Task: estimate the r2SCAN+U result for CoZnMgF6 [P-31c, trigonal].
Answer: calculated Eg 4.11 eV

Q: What does r2SCAN+rVV10 give for InBiNa2Se4 [P2/m, monoclinic]?
A: The calculated Eg is 1.00 eV.

Task: estimate the hybrid DFT (HSE06) result for FeLaRaO4 [I4mm, tetragonal].
Answer: calculated Eg 3.58 eV

Q: What does DFT (r2SCAN) give for Au5BaSi2 [Pnma, orthorhombic]?
A: The calculated Eg is 0.00 eV.

Q: What does hybrid DFT (HSE06) give for HgAg4F12 [Immm, orthorhombic]?
A: The calculated Eg is 0.00 eV.

Task: estimate the DFT (r2SCAN) result for Zn2Rh3W [P4/mmm, tetragonal].
Answer: calculated Eg 0.00 eV

Task: estimate the r2SCAN+U+rVV10 result for Ti2Rb3Cl9 [Cmc21, orthorhombic].
Answer: calculated Eg 1.51 eV

Task: estimate the hybrid DFT (HSE06) result for C4H16CoN11O3 [C2/c, monoclinic].
Answer: calculated Eg 3.75 eV

Experiment gives SrO (rock-salt, Fm-3m) a band gap of 5.9 eV.
Q: What does hybrid DFT (HSE06) give for strontia [P63/mmc, hexagonal]?
A: The calculated Eg is 4.00 eV.

Task: estimate the hybrid DFT (HSE06) result for ZrLa2Te5 [Pnma, orthorhombic].
Answer: calculated Eg 0.85 eV

Task: estimate the hybrid DFT (HSE06) result for Cr2TbKO8 [P212121, orthorhombic] (remark: 4f levels left out).
Answer: calculated Eg 4.13 eV

Q: What does r2SCAN+rVV10 give for ZnBa5I4 [I4/m, tetragonal]?
A: The calculated Eg is 0.00 eV.

Q: What does hybrid DFT (HSE06) give for BiCdSrI [R-3m, rhombohedral]?
A: The calculated Eg is 0.40 eV.

Q: What does DFT (r2SCAN) give for AlZnAg2La4 [R-3m, rhombohedral]?
A: The calculated Eg is 0.00 eV.

Task: estimate the hybrid DFT (HSE06) result for indium antimonate [I41md, tetragonal].
Answer: calculated Eg 2.21 eV

Task: estimate the hybrid DFT (HSE06) result for NiCuS4 [C2/c, monoclinic].
Answer: calculated Eg 0.35 eV

Task: estimate the hybrid DFT (HSE06) result for IrZnLa2O6 [R-3, rhombohedral].
Answer: calculated Eg 1.29 eV

Task: estimate the hybrid DFT (HSE06) result for lithium digermanate [Ccc2, orthorhombic].
Answer: calculated Eg 5.33 eV

Q: What does hybrid DFT (HSE06) give for FeCsF3 [Cmmm, orthorhombic]?
A: The calculated Eg is 4.18 eV.

Q: What does hybrid DFT (HSE06) give for cubic double perovskite TaYbBa2O6?
A: The calculated Eg is 4.91 eV.

Q: What does GW (G0W0 from r2SCAN) give for K3SiF7 [P4/mbm, tetragonal]?
A: The calculated Eg is 11.06 eV.

Task: estimate the DFT (r2SCAN) result for Cs2C3HO3N3·2H2O [Imm2].
Answer: calculated Eg 5.05 eV

Task: estimate the hybrid DFT (HSE06) result for Na6Ge2Se7 [C2/c, monoclinic].
Answer: calculated Eg 2.68 eV

Q: What does hybrid DFT (HSE06) give for BaCaSn [Pnma]?
A: The calculated Eg is 0.63 eV.

Q: What does DFT (r2SCAN) give for indium oxyfluoride [P41212, tetragonal]?
A: The calculated Eg is 2.04 eV.

Task: estimate the r2SCAN+rVV10 result for Be2TlKCl6 [C2/c, monoclinic].
Answer: calculated Eg 5.25 eV

Q: What does hybrid DFT (HSE06) give for PdSrO3 [P63mc, hexagonal]?
A: The calculated Eg is 3.28 eV.

Task: estimate the hybrid DFT (HSE06) result for RbK2InI4 [P2/m].
Answer: calculated Eg 3.64 eV

Task: estimate the hybrid DFT (HSE06) result for C10H10BrO5P [P-1].
Answer: calculated Eg 3.34 eV

Q: What does hybrid DFT (HSE06) give for Na3Ca2PaTe6 [C2/m]?
A: The calculated Eg is 2.21 eV.

Task: estimate the hybrid DFT (HSE06) result for TlCmTe2 [R-3m].
Answer: calculated Eg 1.10 eV

Q: What does DFT (r2SCAN) give for YSb3O9 [Cmcm, orthorhombic]?
A: The calculated Eg is 2.45 eV.